Simulation summary

L21 ScCu2In, (110)-oriented surface, t_film = 6.8 Å by DFT (PBE) -> D(E) averaged from about 0.2 eV below to about 0.2 eV above EF 0.679 states/eV per atom
B2 ScAg (Pm-3m), (110) surface, 12.2 Å film by rev-vdW-DF2 -> D(E) averaged from about 0.2 eV below to about 0.2 eV above EF 1.082 states/eV per atom
tetragonal TiNbN2 (No. 141) by optB88-vdW -> D(E) averaged from about 0.2 eV below to about 0.2 eV above EF 0.463 states/eV per atom
α-Ti (P63/mmc) by DFT (PBE) -> D(E) averaged from about 0.2 eV below to about 0.2 eV above EF 1.092 states/eV per atom, Fermi-surface average of vF 2.566 10⁵ m/s
GeSi3C3Sn (P3m1), (11-20) surface, 8.5 Å film by DFT (PBE) -> D(E) averaged from about 0.2 eV below to about 0.2 eV above EF 0.301 states/eV per atom
orthorhombic Fe3CoPdNi (No. 38), (010)-oriented surface, t_film = 7.1 Å by r2SCAN+rVV10 -> D(E) averaged from about 0.2 eV below to about 0.2 eV above EF 0.828 states/eV per atom, spin polarization ratio near the Fermi energy -65.72 %, largest atomic spin magnetic moment 3.139 μ_B
Al4P2S3 (P-6m2), (11-20) surface, 15.1 Å film by vdW-DF-cx -> D(E) averaged from about 0.2 eV below to about 0.2 eV above EF 0.149 states/eV per atom
LiHg3, (0001)-cut slab, thickness ~7 Å, Zn replacing the outermost Hg atoms by AM05 (remark: doubtful) -> D(E) averaged from about 0.2 eV below to about 0.2 eV above EF 0.393 states/eV per atom
trigonal TiCrAlC (No. 164) by DFT (r2SCAN) -> D(E) averaged from about 0.2 eV below to about 0.2 eV above EF 0.428 states/eV per atom
monoclinic HfNb2TiC4 (No. 12), (010)-oriented surface, t_film = 6.3 Å by optB88-vdW -> D(E) averaged from about 0.2 eV below to about 0.2 eV above EF 0.491 states/eV per atom
BeAlB (F-43m), (110) surface, 5.2 Å film by DFT (PBEsol) -> D(E) averaged from about 0.2 eV below to about 0.2 eV above EF 0.258 states/eV per atom
rhombohedral AuAg (No. 166), (10-10)-oriented surface, t_film = 5.1 Å by DFT (PBE) -> D(E) averaged from about 0.2 eV below to about 0.2 eV above EF 0.307 states/eV per atom
trigonal Ge2SbAuTe5 (No. 156) by DFT (LDA) -> D(E) averaged from about 0.2 eV below to about 0.2 eV above EF 0.543 states/eV per atom
trigonal PtCuAl3 (No. 156), (11-20)-oriented surface, t_film = 4.2 Å by DFT (LDA) -> D(E) averaged from about 0.2 eV below to about 0.2 eV above EF 0.449 states/eV per atom
orthorhombic HfIrSi2 (No. 31), (110)-oriented surface, t_film = 9.9 Å by DFT (PBE) -> D(E) averaged from about 0.2 eV below to about 0.2 eV above EF 0.437 states/eV per atom
orthorhombic FeNi2Zn (No. 47), (110)-oriented surface, t_film = 6.1 Å by DFT (PBEsol) -> D(E) averaged from about 0.2 eV below to about 0.2 eV above EF 0.769 states/eV per atom, spin polarization ratio near the Fermi energy -45.59 %, largest atomic spin magnetic moment 2.835 μ_B
tetragonal V2Al5 (No. 127), (100)-oriented surface, t_film = 13.4 Å by DFT (PBE) -> D(E) averaged from about 0.2 eV below to about 0.2 eV above EF 0.875 states/eV per atom
orthorhombic CrTiZrN3 (No. 44), (010)-oriented surface, t_film = 8.8 Å by DFT (PBE) -> D(E) averaged from about 0.2 eV below to about 0.2 eV above EF 0.330 states/eV per atom, spin polarization ratio near the Fermi energy -48.26 %, largest atomic spin magnetic moment 2.498 μ_B
tetragonal Fe2CoNi (No. 123), (110)-oriented surface, t_film = 4.0 Å by DFT (PBE) -> D(E) averaged from about 0.2 eV below to about 0.2 eV above EF 0.684 states/eV per atom, spin polarization ratio near the Fermi energy -56.49 %, largest atomic spin magnetic moment 2.904 μ_B
tetragonal Nb2RuPt (No. 123), (110)-oriented surface, t_film = 6.0 Å by DFT (PBEsol) -> D(E) averaged from about 0.2 eV below to about 0.2 eV above EF 1.055 states/eV per atom
MnSb, (10-10) film, about 10 Å thick, with Bi for the outermost Sb by DFT (r2SCAN) -> D(E) averaged from about 0.2 eV below to about 0.2 eV above EF 0.410 states/eV per atom, spin polarization ratio near the Fermi energy -11.62 %, largest atomic spin magnetic moment 3.753 μ_B
3R-NbSe2, 2D slab, 3 ML by DFT (LDA) -> D(E) averaged from about 0.2 eV below to about 0.2 eV above EF 0.894 states/eV per atom
WGeSi (I4mm), (100) surface, 6.5 Å film by DFT (PBEsol) -> D(E) averaged from about 0.2 eV below to about 0.2 eV above EF 0.741 states/eV per atom
Td-WTe2, 2D slab, 1L by optB88-vdW -> D(E) averaged from about 0.2 eV below to about 0.2 eV above EF 0.172 states/eV per atom
trigonal PdPtSbI (No. 156) by DFT (PBEsol) -> D(E) averaged from about 0.2 eV below to about 0.2 eV above EF 0.414 states/eV per atom, Fermi-surface average of vF 5.220 10⁵ m/s
bcc Fe (Im-3m), (111) surface, 6.5 Å film by DFT (PBE) -> D(E) averaged from about 0.2 eV below to about 0.2 eV above EF 1.141 states/eV per atom, spin polarization ratio near the Fermi energy -19.53 %, largest atomic spin magnetic moment 2.849 μ_B
ordered Zr0.5Ti0.5Si, (100)-cut slab, ca. 8 Å thick, in the ordered crystal's own setting, outermost Ti sites occupied by Ta by DFT (r2SCAN) -> D(E) averaged from about 0.2 eV below to about 0.2 eV above EF 0.550 states/eV per atom
1T-VS2 (P-3m1) by r2SCAN+D3(BJ) -> D(E) averaged from about 0.2 eV below to about 0.2 eV above EF 0.729 states/eV per atom, Fermi-surface average of vF 3.104 10⁵ m/s
fluorite-type CoSi2, (111)-oriented surface, t_film = 12.4 Å by DFT (PBE) -> D(E) averaged from about 0.2 eV below to about 0.2 eV above EF 0.532 states/eV per atom
monoclinic CoPtGeSi (No. 4), (001)-oriented surface, t_film = 11.0 Å by DFT (LDA) -> D(E) averaged from about 0.2 eV below to about 0.2 eV above EF 0.431 states/eV per atom
orthorhombic ordered TaAs0.5P0.5 (No. 44), (100)-oriented surface, t_film = 10.1 Å by optB86b-vdW -> D(E) averaged from about 0.2 eV below to about 0.2 eV above EF 0.452 states/eV per atom
WMo (Imma) by DFT (LDA) -> D(E) averaged from about 0.2 eV below to about 0.2 eV above EF 0.523 states/eV per atom, Fermi-surface average of vF 7.388 10⁵ m/s